Q: What does PBEsol+D3 give for monoclinic Cd1 O3 Si1 (P21/c) ([010] axis strained uniaxially by +1%)?
A: The me* is 0.37 m_0.

Task: estimate the N12 result for monoclinic C7H8Te (P21) (remark: doubtful).
Answer: me* 2.62 m_0

Q: What does rev-vdW-DF2 give for orthorhombic H2 O1 Se1 (Pca21) (external pressure of 3 GPa)?
A: The me* is 0.35 m_0.

Task: estimate the HSE06+D3(BJ) result for C2H6Cl5TaS (Cmc21) (remark: doubtful).
Answer: me* 4.29 m_0

Q: What does GGA-PBEsol give for trigonal Al3 B2 Ga1 N6 (P3m1) (external pressure of 5 GPa) (remark: doubtful)?
A: The me* is 0.70 m_0.

Task: estimate the HSEsol result for monoclinic Cd1 Ge1 Li2 S3 Se1 (Cm).
Answer: me* 0.24 m_0

Task: estimate the HSE06+D3 result for triclinic C18H4Cl4N4S4 (P-1) (external pressure of 2 GPa) (remark: doubtful).
Answer: me* 0.95 m_0

Task: estimate the AM05 result for CrVO4-type InVO4 ((001) in-plane biaxial strain of +3%) (remark: doubtful).
Answer: me* 1.93 m_0

Q: What does r²SCAN give for PbMg4S3Se2 (Imm2) (on the lattice of PbCd4S3Se2)?
A: The me* is 1.38 m_0.

Task: estimate the GGA-PBEsol result for monoclinic Cd2 Mg3 S8 Zn3 (Cm) (external pressure of 12 GPa).
Answer: me* 0.22 m_0

Q: What does LDA give for rhombohedral As1 B4 P3 (R3m)?
A: The me* is 0.30 m_0.

Task: estimate the GGA-PBEsol result for monoclinic Bi1 Mn2 Na3 O6 (C2) (under biaxial strain of +2.25% in the (001) plane, other dimensions fixed).
Answer: me* 1.44 m_0

Task: estimate the r²SCAN result for trigonal Ba1 I1 O6 Rh1 (P312) (remark: doubtful: two programs disagree under PBEsol).
Answer: me* 1.25 m_0

Q: What does rev-vdW-DF2 give for monoclinic S3 Se1 Sn2 (C2/m) (remark: doubtful)?
A: The me* is 0.36 m_0.

Q: What does GGA-PBEsol give for BaSrRhH5 (Imm2) (+1.2% uniaxial strain along [100])?
A: The me* is 0.68 m_0.

Q: What does r2SCAN+rVV10 give for rhombohedral Co1 Cs1 S2 (R3m) (remark: doubtful)?
A: The me* is 0.58 m_0.

Task: estimate the r²SCAN result for tetragonal Al4 Ge1 Sn1 Te2 (I-4) ([110] axis strained uniaxially by -1.2%) (remark: doubtful).
Answer: me* 0.23 m_0

Task: estimate the SCAN+rVV10 result for CaGa2Se2Te2 (Cccm).
Answer: me* 0.31 m_0

Q: What does optB86b-vdW give for tetragonal Ge2 O8 Ti1 Zr1 (I-4) ((001) in-plane biaxial strain of +1.2%) (remark: doubtful)?
A: The me* is 7.16 m_0.

Q: What does GGA-PBEsol give for RbYBiH (R3m) (on the lattice of RbInBiH) (remark: doubtful)?
A: The me* is 1.91 m_0.

Task: estimate the r²SCAN result for monoclinic Cd1 Ge1 O4 Zn2 (P2/m) (remark: doubtful).
Answer: me* 0.60 m_0

Q: What does r²SCAN give for cubic Mg6 O8 Pb1 (Fm-3m)?
A: The me* is 0.37 m_0.

Q: What does GGA-PBEsol give for orthorhombic La1 O1 S1 (Cmce) (under biaxial strain of -3.6% in the (010) plane, other dimensions fixed)?
A: The me* is 0.64 m_0.

Q: What does TASK give for CO2-I (remark: doubtful)?
A: The me* is 8.01 m_0.

Task: estimate the OFR2 result for orthorhombic Ca1 O2 (Pna21) (remark: doubtful).
Answer: me* 1.98 m_0

Task: estimate the HSE06 result for tetragonal Ba1 Cu1 P1 S4 (I-4).
Answer: me* 1.67 m_0

Q: What does rVV10 give for C5FeSe5 (C2/c) (-1% biaxial strain in the (100) plane)?
A: The me* is 2.49 m_0.

Q: What does rev-vdW-DF2 give for orthorhombic C1 I1 Sb1 (Pmmn)?
A: The me* is 0.63 m_0.

Task: estimate the GGA-PBEsol result for tetragonal Cu2 La1 S4 Y1 (I-4m2).
Answer: me* 1.06 m_0

Task: estimate the rVV10 result for Kr (Fm-3m) (+3% biaxial strain in the (111) plane).
Answer: me* 0.44 m_0
Experimentally, unstrained Kr (solid, Fm-3m) has an electron mass of 0.5 m_e (from Wannier series of methyl iodide impurity, impurity absorption spectra).

Q: What does HSE06+D3(BJ) give for monoclinic C10H12N2 (P21/c) (external pressure of 0.5 GPa)?
A: The me* is 1.29 m_0.

Task: estimate the MN15-L result for cubic As4 Ir1 Rh3 Ti4 (P-43m) (at the lattice parameters of Hf4IrRh3As4).
Answer: me* 2.55 m_0